Calculated properties

crystal	system	functional	remark	quadrupole coupling C_Q of ¹⁷O [MHz]
InGaZnO4 (amorphous, quench rate = 270 K/ps)	O atom (bonded to 1 In, 1 Ga and 1 Zn; 3.64 Å from the defect) at interstitial H (charge +1; as a hydroxyl; nearest metals Ga at 2.4 Å, In at 2.6 Å, In at 2.8 Å, Zn at 2.9 Å and Ga at 3.1 Å)	LAK on r2SCAN geometries	such values missed their lab check; a learned potential made the glass	4.90